vacuum-separated Hf<sub>0.5</sub>Zr<sub>0.5</sub>O<sub>2</sub> (100) slab containing 8 cation planes and constructed from the tetragonal structure (space group P42/nmc), uncapped, strained +3% along both in-plane axes, Hf and Zr each occupying every other cation plane, face indexed on a 3.6 × 3.6 × 5.2 Å lattice by PBEsol on r2SCAN+rVV10 geometries (remark: not checked against measurements; it may have no barrier to the lower form; only metastable) -> surface energy σ (mean of both faces, relative to the equally strained crystal) 1.58 J/m2, energy relative to the unstrained bulk monoclinic (P21/c) phase 640.0 meV per cation, abs. face-to-face vacuum-level offset 0.00 eV
substrate-free HfO<sub>2</sub> film 5 cation layers thick, cut parallel to the (010) plane of the monoclinic P21/c crystal, no adsorbates by PBEsol on r2SCAN+rVV10 geometries (remark: not checked against measurements; it may have no barrier to the lower form; only metastable) -> surface energy σ (mean of both faces) 1.82 J/m2, excess energy over the monoclinic bulk crystal (space group P21/c) 598.6 meV per cation, abs. face-to-face vacuum-level offset 0.06 eV
a free-standing (111) film of 5 cation layers cut from monoclinic (P21/c) ZrO2, with 2 H2O taken up on each face per 49 Å² cell by one-shot HSE06 on r2SCAN+rVV10 orbitals and geometries (remark: the same calculation in r2SCAN+rVV10 missed its lab check) -> surface energy σ (mean of both faces, relative to the crystal and free H2O at 0 K) 0.35 J/m2, ΔE<sub>ads</sub> per H<sub>2</sub>O vs. the bare slab (exothermic if negative) -1.369 eV